Crystal	Symmetry	System	Theory	Remark	Result
Be2CaP2	No. 164	-	ensemble Monte Carlo (on r2SCAN's valleys corrected by HSE06)	-	μe along the field (Monte Carlo, 600 K) 62 cm² V⁻¹ s⁻¹; electron ⟨E⟩ at 100 kV/cm, 600 K 0.095 eV; average electron velocity over the first 50 nm at 100 kV/cm and 600 K 0.55 10⁷ cm/s; electron drift velocity at 100 kV/cm and 600 K 0.56 10⁷ cm/s
Ca2BaP2	No. 164	bands: hse06, direction: fastest, kelvin: 600, field: 100, length: 50, screening: 0	ensemble Monte Carlo (on r2SCAN's valleys corrected by HSE06, with an input set by hand)	with an input chosen by hand	μe along the field (Monte Carlo, 600 K) 250 cm² V⁻¹ s⁻¹